Computed values

initially bare Ta(110), after adsorbing 3.3 O per nm², reaction 1/2 O2(g) → O(surface), 0.92 nm² cell
functional: RPBE//r2SCAN+rVV10
remark: r2SCAN+rVV10 missed its lab check
ΔE_r averaged over coverage from 0 to this value: -4.66 eV
mean differential reaction energy over the coverage step from 1.1 per nm² to this coverage: -4.70 eV

amorphous InGaZnO_x (In/Ga/Zn molar ratio 4/1/1), Zn atom (bonded to 4 O; 3.11 Å from the defect) at an O vacancy (charge 0; the missing O was bonded to 2 In and 1 Ga; nearest metals In at 1.3 Å, In at 1.9 Å, Ga at 2.6 Å, Zn at 3.1 Å and In at 3.9 Å)
functional: LAK on r2SCAN geometries
remark: such values missed their lab check; a learned potential made the glass
⁶⁷Zn C_Q: -28.8 MHz

the reaction Al(CH3)2Cl* → Al(CH3)Cl* + CH3* on Al-terminated RuAl(100) precovered with 13.0 F per nm², 1.07 nm² cell
functional: optB88-vdW//rev-vdW-DF2
remark: the same calculation in rev-vdW-DF2 missed its lab check on clean surfaces' barriers; the surface itself rearranges; the layer rearranges into a higher form than its reference, and a lower one may exist; an adsorbed state may be short-lived; the barrier may be too high, as the path starts above the reactants' lowest state
E_a from the adsorbed reactant: 0.86 eV

monoclinic zirconium(IV) oxide (P21/c), nickel atom occupying a zirconium lattice site, charge +1, spin 1/2, about C1 symmetry, nucleus: Zr with 7 O at 2.04 to 2.42 Å, 2.42 Å from the atom with the most spin
functional: hybrid DFT (HSE06)
remark: hardly checked against measurements for such a metal; a lower, rearranged state exists; the isotropic part is numerically unsure by about 3 MHz; the isotropic part lacks core polarization
smallest-magnitude principal value of the ⁹¹Zr hyperfine tensor: 5.77 MHz
⁹¹Zr hyperfine interaction tensor eigenvalue of second-largest magnitude: 6.05 MHz
⁹¹Zr principal hyperfine coupling constant of largest magnitude: 6.74 MHz

aqueous cleavage of the Si-N bond of Si(OPO(OH)2)(OH)2-NHSiH3 (a cluster model of nitride in phosphoric acid) by OH⁻ with N(CH3)4⁺, 3 further explicit waters, etchant at 1 mol/L, its parts already together, associative path
functional: ωB97M-V/C-PCM//B3LYP-D4
remark: this method missed its lab check
ΔG_RC relative to isolated reactants (T = 25 °C): -99.6 kJ/mol
relative Gibbs energy of TS1 (Si-O bond forming and H transfer, 25 °C, separated reactants taken as zero): -20.1 kJ/mol
Gibbs free energy of the intermediate (adduct) relative to the separated reactants at 25 °C: -103.4 kJ/mol
Gibbs free energy of TS2 (Si–N bond cleavage) relative to the separated reactants at 25 °C: -97.6 kJ/mol
Gibbs free energy of the product complex relative to the separated reactants at 25 °C: -132.1 kJ/mol

Al(N(CH3)2)2(iPr-amd) adsorbed on Al/Cu-terminated θ-CuAl2(101), iPr-amd: N,N'-diisopropylacetamidinate
functional: detailed balance with unit sticking on r2SCAN+rVV10//rev-vdW-DF2
remark: the same calculation in rev-vdW-DF2 missed its lab check on binding energies
lg(k_des/s⁻¹) at T = 200 °C: -0.8
lg(k_des/s⁻¹) at T = 300 °C: 3.2
lg(k_des/s⁻¹) at T = 400 °C: 5.9

MeOH adsorbed on bare Si(111), with adatoms and rest atoms (2×2), coverage 0.65 per nm², intact
functional: r2SCAN+rVV10
remark: this method missed its lab check
adsorption energy, defined as E(adsorbate/surface) − E(surface) − E(free adsorbate): -0.58 eV

N2* on Al-terminated NiAl(100)
functional: optB88-vdW//rev-vdW-DF2
remark: the same calculation in rev-vdW-DF2 missed its lab check on binding energies
harmonic Gibbs free energy of adsorption at 10 Pa and 200 °C: 0.12 eV
harmonic Gibbs free energy of adsorption at 10 Pa and 300 °C: 0.37 eV
harmonic Gibbs free energy of adsorption at 10 Pa and 400 °C: 0.62 eV

iridium monosilicide (Pnma), niobium diffusion by exchange with a vacancy, on Ir's site, paired with a vacancy of Ir, axes b < a < c
functional: RPBE on r2SCAN geometries
remark: not checked against measurements
solute–vacancy binding energy (positive = attractive): 0.16 eV

clean Mo(110) surface, band of the symmetric C-H stretch of CH3 bonded to In (one mode per cell) at the reacting site after the step InMe3 → InMe2* + Me*, 1.1 nm² cell
functional: r2SCAN+rVV10
remark: the product may have lower forms
avg. bond length (stretching bonds): 1.091 Å
Cartesian interatomic force constant along the bond: 30.9 eV/Å²

3C-SiC (F-43m), interstitial Si, 3C polytype, charge +2, spin 1, about C3v symmetry, nucleus: C with 4 Si at 1.82 to 1.90 Å, 3.66 Å from the atom with the most spin, mean of 9 alike
functional: hybrid DFT (HSE06)
remark: the ground state is unsure; the cell is far too small for this state
smallest-magnitude principal value of the ¹³C hyperfine tensor: 12.5 MHz
principal ¹³C hyperfine coupling constant of intermediate magnitude: 12.6 MHz
¹³C hyperfine principal value A_zz (largest in magnitude): 12.7 MHz
core-polarization correction to the ¹³C Fermi-contact hyperfine coupling: 0.61 MHz

a Si dangling bond (backed by three N) with added F near the interface of Si3N4 on the polar faces of Al0.25Ga0.75N, 1.0 Å into the amorphous Si3N4 from interface 2, the N face, (000-1), of Al0.25Ga0.75N against Si3N4
functional: HISS
remark: one site in one model; a metastable level in HSE06; a lower structure may be missing; the carrier is trapped on other atoms nearby; the same calculation in HSE06 missed its lab check
E_t − E_v (+1/0), Al0.25Ga0.75N: 1.12 eV

gaseous SiMe2(NMe2), name: (dimethylamido)dimethylsilicon
functional: G0W0@ωB97X-D3(BJ)//ωB97X-D3(BJ)
remark: not checked against measurements
IE of occupied level 7, numbered from the top with degenerate levels merged: 13.1 eV
IE of occupied level 8, numbered from the top with degenerate levels merged: 13.9 eV
IE of occupied level 9, numbered from the top with degenerate levels merged: 14.2 eV
IE of occupied level 10, numbered from the top with degenerate levels merged: 14.8 eV
IE of occupied level 11, numbered from the top with degenerate levels merged: 15.3 eV
IE of occupied level 12, numbered from the top with degenerate levels merged: 15.6 eV

gaseous Ir(OAc), name: (acetato)iridium
functional: binary-encounter-Bethe (BEB) theory on Hartree-Fock orbitals with an ωB97M-V threshold
remark: not checked against measurements; its ionization threshold is unsure; a ground state's spin is unsure
k_iz (Maxwellian, T_e = 2 eV): 5.5e-16 m³/s
k_iz (Maxwellian, T_e = 3 eV): 3.6e-15 m³/s

decomposition of surface-bound SiH2I2 to surface-bound SiHI2 and H on Si-terminated PtSi(011) (b < a < c) bearing an Cl precoverage of 6.3 per nm², 1.58 nm² cell
functional: r2SCAN+rVV10//rev-vdW-DF2
remark: not checked against measurements; the surface itself rearranges
reaction energy relative to isolated adsorbed species, without coadsorbate interactions: 0.21 eV

Si3N4 on (001) silicon, Si atom (bonded to 3 Si at 2.35 to 2.41 Å; 2.1 Å from the defect's centre; 5.1 Å into the Si from the interface) at a Si vacancy (charge -1; spin moment 1 μB; 3.8 Å into the Si from the interface) in a stack
functional: PBEsol ΔSCF on HSE06 geometries
remark: atoms' shifts narrowly missed their lab check; one small model of the interface; the mean of any spin-split line; atoms move off their sites; the frozen core made Si's shifts 12% too large in test molecules
ΔBE(Si 2p) vs. the interior mean of defect-free Si: -0.78 eV